DFT results

Cl substituting for Co at the coincidence interface of CoAl(110) with Si-terminated 3C-SiC(111), one solute atom per 0.90 nm², matched at 8:11 surface cells, rotated by 12.4°, SiC strained by 3.1% and -3.3%
functional: r2SCAN
remark: not checked against measurements; an idealized interface, with no sites tried inside the SiC; may not be fully relaxed; the host has moments that may be an artifact; the interface was relaxed in a higher electronic state
ΔEFS of a substitutional solute, bulk CoAl site to CoAl fracture surface (negative if bound): -6.36 eV